First-principles data

AlN (aluminum nitride), gallium–hydrogen complex (Ga(Al)–H(i)), charge 0, spin 1/2, about Cs symmetry, nucleus: N with 3 Al at 1.88 to 1.92 Å, 1 Ga at 1.95 Å and 1 H at 2.12 Å, 2.12 Å from the atom with the most spin, mean of 2 alike by r²SCAN on HSE06 geometries (remark: this charge is never the stable one) => C_Q(¹⁴N) 0.95 MHz, spin density integrated over the atom's Voronoi cell 0.062 electrons
GaN (gallium nitride), scandium–nitrogen complex (Sc(Ga)–N(i)), charge +1, spin 1, about Cs symmetry, nucleus: N with 4 Ga at 1.90 to 1.96 Å, 2.82 Å from the atom with the most spin, mean of 2 alike by HSE06 (remark: the sign means little, as η is near 1) => C_Q(¹⁴N) -0.60 MHz, asymmetry parameter η 0.90